DFT results

## RbNaMgO₂ (C2/c, monoclinic), at 10 GPa
DFT-PBEsol results
softest optical mode frequency at q = 0 (negative if unstable): 72.02 1/cm
⟨ε_∞⟩: 3.110
direction-averaged n(0): 1.764

## TaW4 (I4/mmm)
PET-OMAD-S (machine-learned potential) results
softest optical mode frequency at q = 0 (negative if unstable): 102.2 1/cm